Calculated properties

Within DLPNO-CCSD(T)/CBS//B3LYP-D4 plus ωB97M-V/SMD solvation, Si(OSiH₃)(OH)₂–CH₃ + F⁻(aq) (Si–C cleavage, low-k OSG cluster model) (3 further explicit waters, etchant at 1 mol/L, associative path) (remark: this method missed its lab check) is found to have a Gibbs energy change ΔG for forming the prereaction complex from the separated reactants at 25 °C of 25.0 kJ/mol, a G(TS1) − G(separated reactants) for Si–F formation at 25 °C of 63.6 kJ/mol, a ΔG(INT) vs. separated reactants (adduct, 25 °C) of 44.2 kJ/mol, a free energy of the second transition state (Si–C bond breaking and hydrogen transfer) relative to the isolated reactants at 25 °C of 166.1 kJ/mol and a Gibbs free energy change from the separated reactants to the product complex at 25 °C of -66.0 kJ/mol.

the aqueous cleavage of the Si-C bond of SiF-CH2 at a corner of the cage Si4(CH2)6, whose other corners bear H (a cluster model of SiC) by OH⁻ (3 further explicit waters, etchant at 1 mol/L, associative path) was studied in r2SCAN-D4/SMD//B3LYP-D4 (remark: this method missed its lab check), where its Gibbs energy change ΔG for forming the prereaction complex from the separated reactants at 25 °C equals 32.9 kJ/mol, its G(TS1) − G(separated reactants) for Si–O formation at 25 °C equals 79.8 kJ/mol, its ΔG(INT) vs. separated reactants (adduct, 25 °C) equals 56.5 kJ/mol, its free energy of the second transition state (Si–C bond breaking and hydrogen transfer) relative to the isolated reactants at 25 °C equals 116.3 kJ/mol and its Gibbs free energy change from the separated reactants to the product complex at 25 °C equals -80.3 kJ/mol.

the cleavage of the Si–O bond by H₂SO₄ in water for the Si(OSiH₃)F₂-OSiH₃ cluster model of SiO₂ (3 further explicit waters, etchant at 1 mol/L, its parts already together, associative path) was studied in ωB97M-V/SMD//B3LYP-D4 (remark: this method missed its lab check), where its Gibbs energy change ΔG for forming the prereaction complex from the separated reactants at 25 °C equals 34.2 kJ/mol, its G(TS1) − G(separated reactants) for Si–O formation at 25 °C equals 56.5 kJ/mol, its ΔG of the first intermediate (adduct) vs. separated reactants at 25 °C equals 53.5 kJ/mol, its relative Gibbs energy of the adduct INT2 (25 °C, separated reactants as zero) equals 70.5 kJ/mol and its Gibbs free energy change from the separated reactants to the product complex at 25 °C equals 54.3 kJ/mol.

Within ωB97M-V/C-PCM//B3LYP-D4, the aqueous oxidation of the Si-C bond of Si(OH)3-CH2SiH3 (a cluster model of SiC or SiCO) by H2O2 (3 further explicit waters, etchant at 1 mol/L, multistep oxidation) (remark: this method missed its lab check) is found to have a Gibbs energy change ΔG for forming the prereaction complex from the separated reactants at 25 °C of 15.3 kJ/mol, a ΔG(INT) vs. separated reactants (adduct, 25 °C) of 102.0 kJ/mol, a Gibbs energy of the second transition state relative to the separated reactants (C-O forms, Si-C breaks, O-O breaks and H transfer, 25 °C) of 166.0 kJ/mol and a Gibbs free energy change from the separated reactants to the product complex at 25 °C of -301.4 kJ/mol.

Within r2SCAN-D4/SMD//B3LYP-D4, the aqueous reaction SiF₃-N(SiH₃)₂ + HF + HCl (Si–N cleavage, silicon nitride cluster model) (3 further explicit waters, etchant at 1 mol/L, its parts already together, associative path) (remark: this method missed its lab check) is found to have a Gibbs energy change ΔG for forming the prereaction complex from the separated reactants at 25 °C of 30.2 kJ/mol, a G(TS1) − G(separated reactants) for Si–F formation at 25 °C of 41.0 kJ/mol, a ΔG of the first intermediate (adduct) vs. separated reactants at 25 °C of 28.8 kJ/mol, a G_rel of the 2nd TS (H transfer, 25 °C, reference: reactants at infinite separation) of 31.4 kJ/mol, a relative Gibbs energy of the adduct INT2 (25 °C, separated reactants as zero) of 0.0 kJ/mol and a ΔG‡ of TS3 for Si–O formation with H transfer at 25 °C, measured from the separated reactants of 9.7 kJ/mol.

F⁻-mediated splitting of YF₂(H₂O)-OY(OH)₂(H₂O) (Y₂O₃ model cluster) at its Y–O bond under aqueous conditions (3 further explicit waters, etchant at 1 mol/L, a path on which the metal first binds the new group) was studied in LC-ωPBE-D3(BJ)/SMD//B3LYP-D4 (remark: this method missed its lab check; includes the metal's uptake of water; the metal may hold too few waters; forms with a further bridge, which can be much lower, were left out), where its Gibbs energy change ΔG for forming the prereaction complex from the separated reactants at 25 °C equals -55.3 kJ/mol, its G(TS1) − G(separated reactants) for Y–F formation at 25 °C equals -29.8 kJ/mol, its free energy of intermediate 1 (bond not yet cleaved, new ligand other than water bound to the metal) at 25 °C with respect to the separated reactants equals -70.9 kJ/mol, its G_rel of the 2nd TS (2 H transfers, T = 25 °C, zero at isolated reactants) equals -33.0 kJ/mol, its Gibbs free energy change at 25 °C from the separated reactants to the second intermediate, with the bond intact and a new non-water ligand on the metal center equals -34.5 kJ/mol and its Gibbs free energy of TS3 (Y-O bond cleavage) relative to the separated reactants at 25 °C equals -27.4 kJ/mol.

rupture of the Si–O linkage of Si(OH)₃-OSiH₃ (a molecular model of SiO₂) on attack by HF together with H₃PO₄ in water (3 further explicit waters, etchant at 1 mol/L, its parts already together, associative path) was studied in LC-ωPBE-D3(BJ)/SMD//B3LYP-D4 (remark: this method missed its lab check), where its Gibbs energy change ΔG for forming the prereaction complex from the separated reactants at 25 °C equals 14.7 kJ/mol, its G(TS1) − G(separated reactants) for Si–F formation at 25 °C equals 52.8 kJ/mol, its ΔG of the first intermediate (adduct) vs. separated reactants at 25 °C equals 32.2 kJ/mol, its relative Gibbs energy of the adduct INT2 (25 °C, separated reactants as zero) equals 44.0 kJ/mol and its Gibbs free energy change from the separated reactants to the product complex at 25 °C equals 25.3 kJ/mol.

H₃O⁺-mediated hydrolysis of the Si–O bond of the SiO_xN_y model cluster Si(NH₂)₂(OH)-OSiH₃ in water (3 further explicit waters, etchant at 1 mol/L, associative path) was studied in r2SCAN-D4/SMD//B3LYP-D4 (remark: this method missed its lab check), where its Gibbs energy change ΔG for forming the prereaction complex from the separated reactants at 25 °C equals -15.2 kJ/mol, its G(TS1) − G(separated reactants) for Si–O formation at 25 °C equals 5.0 kJ/mol, its ΔG of the first intermediate (adduct) vs. separated reactants at 25 °C equals -17.0 kJ/mol, its relative Gibbs energy of the adduct INT2 (25 °C, separated reactants as zero) equals -8.5 kJ/mol, its relative free energy of TS3 (2 H transfers, 25 °C, isolated reactants = 0) equals -14.5 kJ/mol and its Int3 adduct free energy vs. free reactants (25 °C) equals -75.0 kJ/mol.

Within r2SCAN-D4/SMD//B3LYP-D4, the aqueous In-N bond-breaking reaction between H₃PO₄ and the [In(OH)₃-NH₂]⁻ cluster model of InN in caustic solution (3 further explicit waters, etchant at 1 mol/L, a path on which the metal first binds the new group) (remark: this method missed its lab check; includes the metal's uptake of water; the metal may hold too few waters) is found to have a Gibbs energy change ΔG for forming the prereaction complex from the separated reactants at 25 °C of -135.0 kJ/mol, a G(TS1) − G(separated reactants) for In–O formation at 25 °C of -120.8 kJ/mol, a relative free energy of the pre-cleavage intermediate carrying a new non-aqua ligand on the metal (25 °C, sum of isolated reactants set to zero) of -154.5 kJ/mol, a ΔG‡(TS2) with respect to the separated reactants for In–N bond scission at 25 °C of -102.7 kJ/mol and a Gibbs free energy change from the separated reactants to the product complex at 25 °C of -128.4 kJ/mol.

Within ωB97M-V/C-PCM//B3LYP-D4, the aqueous cleavage of the Si-N bond of Si(NH2)3-NHSiH3 (a cluster model of silicon nitride) by water (helped by acetic acid) (3 further explicit waters, etchant at 1 mol/L, associative path) (remark: this method missed its lab check) is found to have a Gibbs energy change ΔG for forming the prereaction complex from the separated reactants at 25 °C of 18.7 kJ/mol, a G(TS1) − G(separated reactants) for Si–O formation at 25 °C of 46.4 kJ/mol, a ΔG of the first intermediate (adduct) vs. separated reactants at 25 °C of 16.4 kJ/mol, a relative Gibbs energy of the adduct INT2 (25 °C, separated reactants as zero) of 6.7 kJ/mol, a ΔG(TS3, H transfer) vs. separated reactants at 25 °C of 25.9 kJ/mol and an Int3 adduct free energy vs. free reactants (25 °C) of -12.1 kJ/mol.

the reaction of the SiO₂ model cluster Si(OH)₂F-OSiH₃ with two molecules of HF in water that breaks the Si–O bond (3 further explicit waters, etchant at 1 mol/L, its parts already together, associative path) was studied in PBE0-D3(BJ)/SMD//B3LYP-D4 (remark: this method missed its lab check), where its Gibbs energy change ΔG for forming the prereaction complex from the separated reactants at 25 °C equals 13.2 kJ/mol, its ΔG‡(TS1) relative to separated reactants (Si–F formation + 4 H transfers, 25 °C) equals 47.7 kJ/mol, its ΔG of the first intermediate (adduct) vs. separated reactants at 25 °C equals 21.4 kJ/mol, its G_rel of the 2nd TS (2 H transfers, T = 25 °C, zero at isolated reactants) equals 22.8 kJ/mol, its relative Gibbs energy of the adduct INT2 (25 °C, separated reactants as zero) equals 23.3 kJ/mol and its Gibbs free energy of TS3 (Si-O bond cleavage and H transfer) relative to the separated reactants at 25 °C equals 48.7 kJ/mol.

the aqueous cleavage of the Si-Si bond of Si(OH)3-SiH3 (a cluster model of silicon) by OH⁻ (1 further explicit water, etchant at 1 mol/L, associative path) was studied in ωB97M-V/SMD//B3LYP-D4 (remark: this method missed its lab check; with so few waters the separated reactants lie too high, so the etchant seems too reactive), where its Gibbs energy change ΔG for forming the prereaction complex from the separated reactants at 25 °C equals -30.1 kJ/mol, its G(TS1) − G(separated reactants) for Si–O bond formation with H transfer at 25 °C equals 15.8 kJ/mol, its ΔG of the first intermediate (adduct) vs. separated reactants at 25 °C equals -18.2 kJ/mol, its G(TS2) − G(separated reactants) for the Si–Si bond-breaking step at 25 °C equals -16.9 kJ/mol, its second-intermediate free energy referenced to the free reactants (bond broken, entering group bonded to the centre, 25 °C) equals -54.3 kJ/mol and its ΔG(TS3, H transfer) vs. separated reactants at 25 °C equals -39.6 kJ/mol.

the wet-etch step in which F⁻(aq) cleaves the Ge-Ge bond of GeH(SiH₃)₂-GeH₃ (cluster model of SiGe) (3 further explicit waters, etchant at 1 mol/L, direct path with no adduct) was studied in ωB97M-V/SMD//B3LYP-D4 (remark: this method missed its lab check), where its Gibbs energy change ΔG for forming the prereaction complex from the separated reactants at 25 °C equals 36.1 kJ/mol, its Gibbs energy of the first transition state relative to the separated reactants (Ge-F forms, Ge-O forms and Ge-Ge breaks, 25 °C) equals 148.8 kJ/mol, its Gibbs free energy change from the separated reactants to the bond-cleaved intermediate bearing a new group on the central atom at 25 °C equals 141.8 kJ/mol, its G_rel of the 2nd TS (H transfer, 25 °C, reference: reactants at infinite separation) equals 164.0 kJ/mol and its Gibbs free energy change from the separated reactants to the product complex at 25 °C equals 73.1 kJ/mol.

aqueous Si–O bond cleavage by H2O, assisted by H₃PO₄, in the low-k organosilicate model cluster Si(OSiH₃)₂(CH₃)-OSiH₃ (3 further explicit waters, etchant at 1 mol/L, associative path) was studied in r2SCAN-D4/SMD//B3LYP-D4 (remark: this method missed its lab check), where its Gibbs energy change ΔG for forming the prereaction complex from the separated reactants at 25 °C equals 22.5 kJ/mol, its ΔG(INT) vs. separated reactants (adduct, 25 °C) equals 103.8 kJ/mol, its ΔG(TS2, Si–O cleavage + 2 H transfers) vs. separated reactants at 25 °C equals 104.0 kJ/mol and its Gibbs free energy change from the separated reactants to the product complex at 25 °C equals 30.2 kJ/mol.

the NH₃-promoted aqueous-phase hydrolysis of the Si-O linkage in the Si(OSiH₃)₂F-OSiH₃ cluster representing SiO₂ (3 further explicit waters, etchant at 1 mol/L, associative path) was studied in ωB97M-V/C-PCM//B3LYP-D4 (remark: this method missed its lab check), where its Gibbs energy change ΔG for forming the prereaction complex from the separated reactants at 25 °C equals 34.3 kJ/mol, its G(TS1) − G(separated reactants) for Si–O bond formation with H transfer at 25 °C equals 56.3 kJ/mol, its ΔG of the first intermediate (adduct) vs. separated reactants at 25 °C equals 16.0 kJ/mol, its relative Gibbs energy of the adduct INT2 (25 °C, separated reactants as zero) equals 61.5 kJ/mol, its Int3 adduct free energy vs. free reactants (25 °C) equals 60.1 kJ/mol and its Gibbs free energy change from the separated reactants to the product complex at 25 °C equals 21.3 kJ/mol.

Within LC-ωPBE-D3(BJ)/SMD//B3LYP-D4, the aqueous cleavage of the Si-N bond of Si(NHSiH3)2(OH)-NHSiH3 (a cluster model of silicon nitride) by water (helped by NH4⁺) (3 further explicit waters, etchant at 1 mol/L, associative path) (remark: this method missed its lab check) is found to have a Gibbs energy change ΔG for forming the prereaction complex from the separated reactants at 25 °C of 26.3 kJ/mol, a G(TS1) − G(separated reactants) for Si–O bond formation with H transfer at 25 °C of 88.7 kJ/mol, a ΔG of the first intermediate (adduct) vs. separated reactants at 25 °C of 41.3 kJ/mol, a relative Gibbs energy of the adduct INT2 (25 °C, separated reactants as zero) of 38.7 kJ/mol and a Gibbs free energy change from the separated reactants to the product complex at 25 °C of -6.2 kJ/mol.

the aqueous oxidation of the Si-Si bond of Si(SiH3)F2-SiH3 (a cluster model of silicon) by HO2⁻ (3 further explicit waters, etchant at 1 mol/L, multistep oxidation) was studied in ωB97M-V/SMD//B3LYP-D4 (remark: this method missed its lab check), where its Gibbs energy change ΔG for forming the prereaction complex from the separated reactants at 25 °C equals 16.4 kJ/mol, its ΔG of the first intermediate (adduct) vs. separated reactants at 25 °C equals 5.1 kJ/mol, its Gibbs energy of the second transition state relative to the separated reactants (Si-O forms and Si-O breaks, 25 °C) equals 8.4 kJ/mol, its Gibbs energy of the second intermediate relative to the separated reactants (with the bond whole, 25 °C) equals 5.3 kJ/mol, its Gibbs energy of the third transition state relative to the separated reactants (Si-O forms and Si-O breaks, 25 °C) equals 15.5 kJ/mol and its Int3 adduct free energy vs. free reactants (25 °C) equals -48.5 kJ/mol.

aqueous Si–Br bond breaking by H2O with H₃PO₄ as promoter in Si(SiH₃)₃–Br (cluster model for Si following halogen-based etching) (3 further explicit waters, etchant at 1 mol/L, associative path) was studied in LC-ωPBE-D3(BJ)/SMD//B3LYP-D4 (remark: this method missed its lab check), where its Gibbs energy change ΔG for forming the prereaction complex from the separated reactants at 25 °C equals 19.2 kJ/mol, its ΔG(INT) vs. separated reactants (adduct, 25 °C) equals 25.5 kJ/mol, its ΔG(TS2, Si–Br cleavage + 2 H transfers) vs. separated reactants at 25 °C equals 25.2 kJ/mol and its Gibbs free energy change from the separated reactants to the product complex at 25 °C equals 14.1 kJ/mol.

Within LC-ωPBE-D3(BJ)/SMD//B3LYP-D4, the aqueous cleavage of the Si-H bond of SiHF2-H by OH⁻ (3 further explicit waters, etchant at 1 mol/L, associative path) (remark: this method missed its lab check) is found to have a Gibbs energy change ΔG for forming the prereaction complex from the separated reactants at 25 °C of 32.5 kJ/mol, a ΔG of the first intermediate (adduct) vs. separated reactants at 25 °C of -58.3 kJ/mol, a ΔG‡(TS2) with respect to the separated reactants for Si–H bond scission at 25 °C of 26.3 kJ/mol, a second-intermediate free energy referenced to the free reactants (bond broken, entering group bonded to the centre, 25 °C) of 19.8 kJ/mol and a Gibbs free energy change from the separated reactants to the product complex at 25 °C of -145.0 kJ/mol.

Within LC-ωPBE-D3(BJ)/SMD//B3LYP-D4, the aqueous cleavage of the Si-O bond of Si(OH)3-OH by HCl (3 further explicit waters, etchant at 1 mol/L, its parts already together, associative path) (remark: this method missed its lab check) is found to have a Gibbs energy change ΔG for forming the prereaction complex from the separated reactants at 25 °C of 15.2 kJ/mol, a ΔG‡(TS1) relative to separated reactants (Si–Cl formation + 2 H transfers, 25 °C) of 59.0 kJ/mol, a ΔG(INT) vs. separated reactants (adduct, 25 °C) of 56.1 kJ/mol, a ΔG‡(TS2) with respect to the separated reactants for Si–O bond scission at 25 °C of 76.2 kJ/mol and a Gibbs free energy change from the separated reactants to the product complex at 25 °C of 39.5 kJ/mol.

Within LC-ωPBE-D3(BJ)/SMD//B3LYP-D4, the splitting of the Sn–N bond of Sn(OH)₃-NHSn(OH)₃ (a molecular model of the oxidised surface of tin nitride) on reaction with H₃PO₄ in water (3 further explicit waters, etchant at 1 mol/L, a path on which the metal first binds the new group) (remark: this method missed its lab check; includes the metal's uptake of water; the metal may hold too few waters; forms with a further bridge, which can be much lower, were left out) is found to have a Gibbs energy change ΔG for forming the prereaction complex from the separated reactants at 25 °C of -64.5 kJ/mol, a G(TS1) − G(separated reactants) for Sn–O formation at 25 °C of -51.2 kJ/mol, a relative free energy of the pre-cleavage intermediate carrying a new non-aqua ligand on the metal (25 °C, sum of isolated reactants set to zero) of -120.6 kJ/mol and a Gibbs free energy change from the separated reactants to the product complex at 25 °C of -89.4 kJ/mol.

hydrolysis of the Si–N bond in the silicon nitride cluster model SiF₃-N(SiH₃)₂ by water in aqueous solution (3 further explicit waters, in pure water, associative path) was studied in LC-ωPBE-D3(BJ)/SMD//B3LYP-D4 (remark: this method missed its lab check), where its Gibbs energy change ΔG for forming the prereaction complex from the separated reactants at 25 °C equals 28.4 kJ/mol, its ΔG of the first intermediate (adduct) vs. separated reactants at 25 °C equals 1.4 kJ/mol, its G_rel of the 2nd TS (H transfer, 25 °C, reference: reactants at infinite separation) equals 25.5 kJ/mol, its relative Gibbs energy of the adduct INT2 (25 °C, separated reactants as zero) equals -2.8 kJ/mol, its Gibbs free energy of TS3 (Si-N bond cleavage) relative to the separated reactants at 25 °C equals 12.4 kJ/mol and its Gibbs free energy change from the separated reactants to the product complex at 25 °C equals -24.3 kJ/mol.

the aqueous cleavage of the Si-N bond of Si(NH2)2(OH)-N(SiH3)2 (a cluster model of silicon nitride) by HF2⁻ (3 further explicit waters, etchant at 1 mol/L, associative path) was studied in r2SCAN-D4/SMD//B3LYP-D4 (remark: this method missed its lab check), where its Gibbs energy change ΔG for forming the prereaction complex from the separated reactants at 25 °C equals 4.0 kJ/mol, its G(TS1) − G(separated reactants) for Si–F formation at 25 °C equals 31.0 kJ/mol, its ΔG of the first intermediate (adduct) vs. separated reactants at 25 °C equals -23.3 kJ/mol, its relative Gibbs energy of the adduct INT2 (25 °C, separated reactants as zero) equals 14.4 kJ/mol, its ΔG(TS3, H transfer) vs. separated reactants at 25 °C equals 30.7 kJ/mol and its Int3 adduct free energy vs. free reactants (25 °C) equals 26.6 kJ/mol.

Within LC-ωPBE-D3(BJ)/SMD//B3LYP-D4, rupture of the Si–O linkage of SiF₃-OSi(OH)₃ (a molecular model of SiO₂) on attack by HF together with HCl in water (3 further explicit waters, etchant at 1 mol/L, its parts already together, associative path) (remark: this method missed its lab check) is found to have a Gibbs energy change ΔG for forming the prereaction complex from the separated reactants at 25 °C of 14.1 kJ/mol, a G(TS1) − G(separated reactants) for Si–F bond formation with H transfer at 25 °C of 31.2 kJ/mol, a ΔG of the first intermediate (adduct) vs. separated reactants at 25 °C of 12.2 kJ/mol, a ΔG_TS2 (Si-O bond forming + H transfer, T = 25 °C, relative to the free reactants) of 34.3 kJ/mol, a relative Gibbs energy of the adduct INT2 (25 °C, separated reactants as zero) of 28.9 kJ/mol and an Int3 adduct free energy vs. free reactants (25 °C) of 20.9 kJ/mol.